Q: What does r2SCAN+rVV10 give for Bi5 Cs1 Zr3 (P6/mmm)?
A: The ρ is 8.00 g/cc, the cohesion energy is 3.92 eV atom⁻¹ and the electronic density of states at the Fermi level N(E<sub>F</sub>) is 0.475 per eV per atom.

Task: estimate the r2SCAN+rVV10 result for La2SiO4(SO4) (I-4).
Answer: shear elastic modulus 46.2 GPa and Young's modulus E 126 GPa

Q: What does r2SCAN give for the (211) surface plane of Al1 Zr3 (Pm-3n)?
A: The specific surface energy is 1.70 J/m2.

Q: What does r2SCAN give for SbSi2As9Te3Se3 (R3)?
A: The ρ is 4.34 g/cc, the formation energy with respect to competing phases is 55 meV per atom and the cohesion energy is 3.00 eV atom⁻¹.

Q: What does r2SCANh give for Al1 Ba1 La1 Se5 Sr1 (Fmmm)?
A: The total magnetic moment per atom is 0.00 μB per atom.

Task: estimate the r2SCAN result for B1 O6 Sb3 (P-1).
Answer: theoretical direct gap E<sub>g</sub>^dir 3.41 eV

Q: What does r2SCAN give for the (100) surface plane of S4 Sc2 Sn1 (Pnma)?
A: The specific surface energy is 0.30 J/m2.

Q: What does r2SCAN give for the (001) surface plane of Ba1 Li1 Pd1 (P4/nmm)?
A: The specific surface energy is 0.32 J/m2.